Computed values

* bare Mo(110) versus methylated amorphous SiO2 (a model of SiOCH), with 2.8 Si-CH3 and 1.4 OH per nm², initial uptake of MoCl5 after the inhibitor aniline (100 Pa; a layer with a one-molecule gap in each cell wherever it stays), precursor at 10 Pa: transition-state theory on r²SCAN+rVV10 (no better than guessing on published processes) (remark: this method missed its lab check on sticking probabilities; first steps on ideal surfaces, not a film's selectivity; one patch of a glass that a learned potential made; the slab may have a lower form; this approach missed its lab check on selectivity; uptake on Mo(110) may be too high; uptake on SiOCH is rough) log10 uptake rate on Mo(110) minus log10 uptake rate on SiOCH at 250 °C 3.3, log10 uptake rate on Mo(110) minus log10 uptake rate on SiOCH at 400 °C 3.7, log10 uptake rate on Mo(110) minus log10 uptake rate on SiOCH at 550 °C 3.9